Q: What does r²SCAN+rVV10 give for H2S adsorbed on Ru(0001), with a full layer of H in fcc hollows (coverage 0.99 per nm², intact)?
A: The net charge of the adsorbed species by Bader partitioning is 0.02 e and the work function change upon adsorption is 0.03 eV.

Q: What does r²SCAN+rVV10 give for SiF4 adsorbed on H-terminated 4H-SiC(0001), with one H on each top Si atom (coverage 1.02 per nm², intact)?
A: The net charge of the adsorbed species by Bader partitioning is -0.03 e and the adsorption-induced vacuum level shift is 0.03 eV.

Task: estimate the r²SCAN+rVV10 result for HNMe2 adsorbed on bare bixbyite Y2O3(111) (coverage 0.52 per nm², intact).
Answer: net charge of the adsorbed species by Bader partitioning 0.00 e and adsorption-induced vacuum level shift -0.32 eV

Task: estimate the r²SCAN+rVV10 result for Ni(EtCp)2 adsorbed on bare Cu(111) (coverage 0.67 per nm², intact) (remark: at best metastable, as a reacted form is lower in r2SCAN+rVV10).
Answer: net charge of the adsorbed species by Bader partitioning 0.13 e, work function change upon adsorption -1.15 eV and absolute Hirshfeld spin moment of the adsorbate 1.70 μ_B

Task: estimate the rev-vdW-DF2 result for CH3CH(CH2)NC(CH3)NCH(CH3)CH3 on Co(0001).
Answer: net charge of the adsorbed species by Bader analysis -0.97 e, adsorption-induced work function change at a coverage of one adsorbate per 1.33 nm² -1.12 eV and highest-frequency harmonic mode of the adsorbate 3043 cm^-1

Q: What does rev-vdW-DF2 give for CHCCHCHCHC adsorbed on Si-terminated IrSi(011) (axes b < a < c)?
A: The net charge of the adsorbed species by Bader analysis is -2.18 e, the adsorption-induced work function change at a coverage of one adsorbate per 1.57 nm² is -0.26 eV and the highest-frequency harmonic mode of the adsorbate is 3048 cm^-1.

Task: estimate the rev-vdW-DF2 result for SiHBr2 adspecies on the Si termination of tetragonal MoSi2(112).
Answer: net charge of the adsorbed species by Bader analysis -0.21 e, adsorption-induced work function change at a coverage of one adsorbate per 1.24 nm² 0.28 eV and highest-frequency harmonic mode of the adsorbate 2133 cm^-1

Task: estimate the r²SCAN+rVV10 result for Hf(NMe2)4 adsorbed on bare cubic TaN(100), distorted (coverage 0.65 per nm², intact) (remark: the thin slab distorts; the surface is metastable, as it has a lower form).
Answer: net charge of the adsorbed species by Bader partitioning -0.19 e and work function change upon adsorption -0.89 eV